DFT results

Task: estimate the PBEsol result for NaInAs (C2/m).
Answer: formation energy -0.32 eV per atom

Q: What does r2SCAN give for Hf₂FeNi₉ (P4/mmm)?
A: The formation energy is -0.34 eV per atom.